Computed values

| compound | system | theory | remark | absolute value of the vacuum-level discontinuity across the film [eV] |
|---|---|---|---|---|
| isolated (10-10)-oriented La2O3 film with 4 cation layers, taken from the hexagonal P-3m1 structure | indexed with a = 3.9 Å, b = 3.9 Å, c = 6.1 Å, (2×1) slab, each surface with 2 adsorbed HF per 48 Å² | r2SCAN on r2SCAN+rVV10 geometries | not checked against measurements; sensitive to the arrangement of H | 0.01 |
| free-standing (010) slab of polar orthorhombic (Pca21) Hf0.5Zr0.5O2 with 6 cation layers | polar c axis, alternating Hf and Zr planes, 2 O adsorbed as peroxide on each surface per 27 Å² cell | HSE06 on r2SCAN+rVV10 geometries | not checked against measurements | 1.30 |